Calculated properties

elementary step HCOOH* → HCO* + OH* on the Ru(0001) surface precovered by acetylacetonate (2.5 per nm²), 1.59 nm² cell, acac: acetylacetonate by harmonic transition-state theory on RPBE//rev-vdW-DF2 (remark: an adsorbed state may be short-lived) => common logarithm of the rate constant of the back reaction in s⁻¹ per site, at 300 °C and unit coverages 5.2
Al(CH3)3* + MoO2I2* → Al(CH3)3I* + MoO2I* on Mo(111) by harmonic transition-state theory on rev-vdW-DF2 (remark: this method missed its lab check on barriers; a pose with a barely broken bond is lower; the barrier may be far too high, as the path may not begin at the reactant's lowest pose; only an estimate, as no saddle converged; further bonds break past the saddle) => common logarithm of the rate constant of the back reaction in s⁻¹ per site, at 300 °C and unit coverages 1.2
dissociation of adsorbed SiH2I2 into adsorbed SiHI2 and H on the I-covered, Si-terminated TaSi2(10-12) surface (6.5 I nm⁻²), simulation cell of 1.53 nm² in the surface plane by harmonic transition-state theory on RPBE//rev-vdW-DF2 (remark: the surface itself rearranges; the layer rearranges into a higher form than its reference, and a lower one may exist; the barrier may be far too high, as the path may not begin at the reactant's lowest pose; the search may have missed a lower arrangement of the layer; a lower path, on which other bonds change too, may exist) => common logarithm of the rate constant of the back reaction in s⁻¹ per site, at 300 °C and unit coverages -0.7
surface reaction Si3H8_ad → SiH3SiH2SiH2_ad + H_ad on Si-terminated WSi2(112) (tetragonal phase) in the presence of 12.9 coadsorbed O per nm², simulation cell of 1.24 nm² in the surface plane by harmonic transition-state theory on optB88-vdW//rev-vdW-DF2 (remark: the same calculation in rev-vdW-DF2 missed its lab check on clean surfaces' barriers; the surface itself rearranges; may include a further rebuilding of the surface) => common logarithm of the rate constant of the back reaction in s⁻¹ per site, at 300 °C and unit coverages 0.1, log10 of the unblocked reaction probability per gas-surface encounter at 300 °C (no blocking by the layer) -8.3
reaction of adsorbed Rh(hfac) with adsorbed H giving adsorbed Rh and adsorbed Hhfac on Rh(100), Hhfac: hexafluoroacetylacetone (enol), hfac: hexafluoroacetylacetonate by harmonic transition-state theory on optB88-vdW//rev-vdW-DF2 (remark: the same calculation in rev-vdW-DF2 missed its lab check on barriers) => common logarithm of the rate constant of the back reaction in s⁻¹ per site, at 300 °C and unit coverages 4.4
surface reaction SiClI3(a) → SiI3(a) + Cl(a) on the Si termination of hexagonal MoSi2(10-11) by harmonic transition-state theory on r2SCAN+rVV10//rev-vdW-DF2 (remark: the same calculation in rev-vdW-DF2 missed its lab check on barriers; the surface itself rearranges; an adsorbate has partly split) => common logarithm of the rate constant of the back reaction in s⁻¹ per site, at 300 °C and unit coverages -9.8
CO* → C* + O* on Si-terminated NbSi2(10-12) with 13.7 Si/nm² preadsorbed, simulation cell of 1.53 nm² in the surface plane by harmonic transition-state theory on rev-vdW-DF2 (remark: this method missed its lab check on clean surfaces' barriers; the layer has a lower arrangement that the search missed; the surface itself rearranges) => common logarithm of the rate constant of the back reaction in s⁻¹ per site, at 300 °C and unit coverages -5.2, log10 γ at 300 °C, γ = reaction probability per gas-surface collision -1.4
EtCp release from Al(N(CH3)2)2(EtCp)* to Al(N(CH3)2)2* on RuAl(110) terminated by both Al and Ru, with the EtCp remaining adsorbed as EtCp* by harmonic transition-state theory on optB88-vdW//rev-vdW-DF2 (remark: the same calculation in rev-vdW-DF2 missed its lab check on barriers) => common logarithm of the rate constant of the back reaction in s⁻¹ per site, at 300 °C and unit coverages 6.8, log10 γ at 300 °C, γ = reaction probability per gas-surface collision 0.0
reaction H2* → 2 H* on Al/Sc-terminated Al3Sc(111) precovered with 16.4 Al per nm², simulation cell of 1.16 nm² in the surface plane by harmonic transition-state theory on RPBE//rev-vdW-DF2 (remark: the surface itself rearranges) => common logarithm of the rate constant of the back reaction in s⁻¹ per site, at 300 °C and unit coverages 0.6
SiH3Cl* dissociation to SiH2Cl* and H* on the Co/Si-terminated CoSi(100) surface at a preadsorbed PF3 coverage of 4.3 nm⁻², simulation cell of 1.17 nm² in the surface plane by harmonic transition-state theory on RPBE//rev-vdW-DF2 => common logarithm of the rate constant of the back reaction in s⁻¹ per site, at 300 °C and unit coverages 12.1, log10 of the unblocked reaction probability per gas-surface encounter at 300 °C (no blocking by the layer) -5.5
Al(CH3)I* → Al(CH3)* + I* over the clean Al-terminated D023-ZrAl3(110) surface by harmonic transition-state theory on rev-vdW-DF2 (remark: this method missed its lab check on barriers; no saddle was found on the path) => common logarithm of the rate constant of the back reaction in s⁻¹ per site, at 300 °C and unit coverages 11.1
reaction TiCpCl3* + SiH3* → TiCpCl2* + SiH3Cl* on Si/Ti-terminated Ti5Si3(0001) by harmonic transition-state theory on optB88-vdW//rev-vdW-DF2 (remark: the same calculation in rev-vdW-DF2 missed its lab check on barriers; the program warned about an electronic state; an adsorbate's ring lies on the surface, and has nearly left its metal) => common logarithm of the rate constant of the back reaction in s⁻¹ per site, at 300 °C and unit coverages -14.4